compound; space group; system; theory; result; observed
YLaAl2Si2; P-3m1, #164; -; DFT (PBEsol); volume per atom 20.9 Å3/atom; -
Cd2Ga2S5; P-3m1, #164; with the lattice vectors of Mg2Ga2S5; PET-OMAD-S+D3(BJ) (machine-learned potential); min. optical phonon freq. at Γ (imag. as negative) 33.94 1/cm; -
Ga3AlAs4; P3m1; -; optB86b-vdW; computed band gap 0.46 eV; Ga0.75Al0.25As (alloy, F-43m): band gap 1.81 eV (film, 300 K, direct, reflectivity)
MgScCu2; Fm-3m, #225; under biaxial strain of -1% in the (111) plane; OFR2; "electronic density of states near the Fermi level (within about 0.2 eV) 0.641 states/eV per atom; Fermi-surface average of vF 5.177 10⁵ m/s; E_strain 2.346 meV atom⁻¹; avg. in-plane stress (+ = tension) -1.961 GPa"; -